| compound | symmetry | system | theory | remark | result |
|---|---|---|---|---|---|
| V2MoCr | Fm-3m | neutral V-on-Mo antisite, 32-atom cell | r2SCAN meta-GGA | - | average outward breathing displacement of the defect's nearest neighbours -0.009 Å; maximum host-atom displacement 0.035 Å |
| InSbSe | Pm | atomically thin sheet, 2-layer slab | rVV10 | - | mh* (harmonic average over directions) 1.409 mₑ |
| RaSr2F6 | I4/mmm | neutral H interstitial, 36-atom cell | DFT (PBEsol) | - | total magnetic moment per cell 1 Bohr magnetons; largest atomic spin magnetic moment 0.807 Bohr magnetons |
| Al5N3O3 | Pmm2 | F_O (2-fold site), 1 in every 12 substituted | r²SCAN+D3(BJ) | - | substitution energy 1.9 eV |
| HfZrNb2N4 | P3m1 | neutral Nb_Zr, 32-atom simulation cell, with respect to the elemental phases | PET-OMat-S (machine-learned potential) | - | formation enthalpy 1.3 eV |
| Ti2AlSn | P4/mmm | Mo_Ti, 1 in every 16 substituted | OFR2 | doubtful: it includes the strain energy of another functional's geometry | substitution energy 0.9 eV |
| Cs2ThI6(111) surface | Fm-3m | 13.7 Å thin film | HSE06 hybrid DFT | - | computed direct band gap 4.163 eV |
| β-Ta2N(11-20) surface | - | 5.3 Å thin film | N12 | - | electronic density of states near the Fermi level (within about 0.2 eV) 0.944 states/eV per atom |